Simulation summary

With hybrid DFT (HSE06), we obtain for the Be_Ga–Va_Ga pair in gallium mononitride (GaN) (charge -2, spin 1, about C1 symmetry, nucleus: Ga with 4 N at 1.92 to 1.95 Å, 3.94 Å from the atom with the most spin) a quadrupole coupling eQVzz/h of ⁶⁹Ga of -10.3 MHz, a field-gradient asymmetry η of 0.79, a net spin on the atom (in its Voronoi cell) of -0.002 electrons, a net s spin on the atom (in its PAW sphere) of -0.006 electrons, a net p spin on the atom (in its PAW sphere) of -0.011 electrons and a net d spin on the atom (in its PAW sphere) of 0.010 electrons.